## MoAs (molybdenum monoarsenide) in P6_3/mmc, no. 194
DFT-PBEsol results
formation energy: -0.25 eV per atom

## Mg3P2 (magnesium phosphide) in Pn-3m, no. 224
DFT-r2SCAN results
formation energy: -0.62 eV per atom
expt.: Mg3P2 (Ia-3): formation enthalpy = -464.42 kJ/mol, or -0.96269 eV/atom (298 K)

## K2SiO3 (potassium metasilicate) in Cmc2_1, no. 36
revPBE results
remark: doubtful: it includes the strain energy of another functional's geometry
formation energy: -2.17 eV per atom
expt.: K2SiO3 (phase not stated): formation enthalpy = -365.9 kcal/mol, or -2.644 eV/atom (298 K)

## MnFeCoNi in Pmm2
DFT-PBEsol results
formation energy: 0.02 eV per atom

## AlBAs2 in P3m1, no. 156
WC results
remark: doubtful: it includes the strain energy of another functional's geometry
formation energy: 0.00 eV per atom

## NbVCP in P-6m2, no. 187
MS2 results
remark: doubtful: it includes the strain energy of another functional's geometry
formation energy: -0.73 eV per atom

## LaFe4Sb12 in Im-3
DFT-PBE results
formation energy: -0.23 eV per atom

## Cr3Hf3C4 in P3m1, no. 156
DFT-PBEsol results
formation energy: -0.36 eV per atom

## B3PAsSb in P3m1
PBEsol+D3(BJ) results
formation energy: 0.06 eV per atom

## Zn2NI in P3m1, no. 156
PET-OMAD-S+D3(BJ) (machine-learned potential) results
formation energy: -0.10 eV per atom

## SrAg4AsBi in R3m, no. 160
SevenNet-0 (machine-learned potential) results
formation energy: -0.28 eV per atom

## SnZrHf2O8 in I-42m, no. 121
SevenNet-0+D3(BJ) (machine-learned potential) results
formation energy: -3.08 eV per atom

## Ga2TeSe in P4/mmm
DFT-PBEsol results
formation energy: -0.04 eV per atom

## NbSr3LiO6 in R-3c, no. 167
DFT-PBE results
formation energy: -2.76 eV per atom

## Sn3Si3C4Ge2 in Cm, no. 8
DFT-PBEsol results
formation energy: 0.45 eV per atom

## HgSnSeTe in P4/mmm
PET-MAD-S 1.6 (machine-learned potential) results
formation energy: -0.23 eV per atom